Calculated properties

WC predicts that cubic Li2S ((001)-plane biaxial strain: +2%, cell clamped out of plane) has a calculated E_gap of 3.2 eV. revPBE gives Cs2AgSbCl6 double perovskite in Fm-3m (biaxial ε_∥ = -1.5%, (001) plane) a calculated E_gap of 1.2 eV. GGA-PBE predicts that CrTaNbC3 in P3m1 has a calculated E_gap of 0.0 eV. GGA-PBEsol gives SiGe3 in P63mc (remark: doubtful: the gap is so narrow that the bands may be crossed or inverted) a calculated E_gap of 0.1 eV. HSE06@PBE predicts that GeO2 in Pccn has a calculated E_gap of 5.2 eV. Experimentally, GeO2 (rutile, P42/mnm) has an optical gap of 5.35 eV (direct-allowed transition). GGA-PBE predicts that YScGaN3 in P3m1 has a calculated E_gap of 0.9 eV. LDA gives wurtzite AlN in P63mc a calculated E_gap of 4.4 eV. Experiment gives AlN (P63mc) a band gap of 6.3 eV (wurtzite, 298 K). GGA-PBE gives YNi2Al3 in P6/mmm a calculated E_gap of 0.0 eV. PBE0 gives GeSiO4 in I-4 (biaxial ε_∥ = -3%, (001) plane) a calculated E_gap of 7.2 eV. LDA gives rutile WO2 in P42/mnm (biaxial ε_∥ = +1.5%, (001) plane) a calculated E_gap of 0.0 eV. HSE06@PBE predicts that CuAu-ordered InGaP2 in P-4m2 (+1.5% uniaxial strain parallel to [110]) has a calculated E_gap of 1.7 eV. In experiments on unstrained InGaP2 (phase not stated), the band gap is 1.8 eV. HSE06@PBE gives BaSrMgWO6 in F-43m a calculated E_gap of 4.6 eV.